Computed values

harmonic transition-state theory on RPBE//rev-vdW-DF2 gives the elementary step CH3CC* + O* → CH2CC* + OH* on Mo(321) a log10 of the forward rate constant in s⁻¹ at 200 °C, per site at unit coverages of -2.1, a log10 of the forward rate constant in s⁻¹ at 300 °C, per site at unit coverages of 0.5, a log10 of the forward rate constant in s⁻¹ at 400 °C, per site at unit coverages of 2.3 and a log10 of the site-normalized backward rate constant in s⁻¹ at unit coverages, 300 °C of 3.8.
r2SCAN-D4//ωB97X-D3(BJ) gives the gas-phase ligand exchange MoF6 + AlI3 → MoF5I + AlFI2 (remark: not checked against measurements) an enthalpy of reaction at 298 K of 0.6 kJ/mol.
HSE06+rVV10 on r2SCAN+rVV10 geometries gives lone zinc adatom on suspended monolayer 1H-MoSe2 with one Mo and three of its coordinating Se atoms missing, cut from the upper surface (adsorbed from above, 77-atom sheet supercell) an E_HOMO vs. vacuum level on the side with the atom of -5.75 eV and a lowest unoccupied eigenvalue aligned to the electrostatic vacuum potential on the atom's side of -4.68 eV.
harmonic transition-state theory on RPBE//rev-vdW-DF2 predicts that the reaction H2* → 2 H* on Ru(0001) precovered with 2.9 tmm per nm² (1.02 nm² cell, tmm: trimethylenemethane) has a log10 of the site-normalized backward rate constant in s⁻¹ at unit coverages, 300 °C of 8.7 and a decadic logarithm of the reactive sticking coefficient at 300 °C in the absence of blocking by the layer of -3.1.